Crystal; Symmetry; System; Method; Lowest optical phonon at the zone centre (negative if imaginary) [cm⁻¹]
UAsTe; P4/nmm; +3% biaxial strain in the (001) plane; PBEsol; 48.06
tetragonal Cu1 Ni2 Zr3; P4/mmm; -; EAM (force field); 102.4
rhombohedral Ga2 La1 Pt4 Zn1; R-3m; -; PET-OMat-S (machine-learned potential); 52.37
C10H8Cl2F2N2Pt; P-1; at 0.5 GPa; rVV10; 61.33